Simulation summary

otherwise H-covered Ge(001)-2×1, band of the wag of H bonded to B and Ge (mixed with the rock of BH2 bonded to two Ge; twist of BH2 bonded to two Ge; one mode per cell) at the reacting site after the step B2H6(g) → BH3* + BH3(g) (at the two atoms of one dimer (bare Ge and bare Ge)), 2.6 nm² cell / DFT (PBEsol) (remark: not checked against measurements; the product may have lower forms; rough, from few k-points) / absolute IR intensity A per cell (E ∥ surface, both directions summed): 120 km/mol